Simulation summary

According to PBE+D3(BJ), the tin platinum telluride SnPtTe4 [No. 156] (remark: without LO-TO splitting) has a highest phonon wavenumber at q = 0 (without LO–TO splitting) of 174 cm⁻¹.